Calculations on the B_Be–H_i complex in bromellite (BeO) (charge -2, atom: Be with 3 O at 1.56 to 1.71 Å, 1 B at 1.85 Å and 1 Be at 2.09 Å, 1.9 Å from the defect) with PBEsol ΔSCF on r2SCAN geometries (remark: such values missed their lab check, which had only other elements) yield a core-level Be 1s binding-energy shift (relative to the perfect crystal) of -3.16 eV.